First-principles data

* clean copper (111) surface, reaction Si(nBu)(OH)3 → C4H11O3Si* + H* (by C-H scission; Si(nBu)(OH)3 = butyltrihydroxysilane), 0.88 nm² surface unit cell: r2SCAN+rVV10 (remark: crowded by its periodic images) Bader net atomic charge of the reacting Cu at the saddle point 0.16 e, Bader net atomic charge of the reacting C at the saddle point -0.94 e, Bader net atomic charge of the reacting H at the saddle point -0.13 e